Computed values

tetragonal NaMnVF₆ [P4₂nm, No. 102] by PBEsol -> mean atomic volume 12.8 Å3/atom
MnBiSbTe₄, sheet, +1.2% biaxial strain in its plane by PBE+U -> largest local spin magnetic moment μ_spin 4.578 μ_B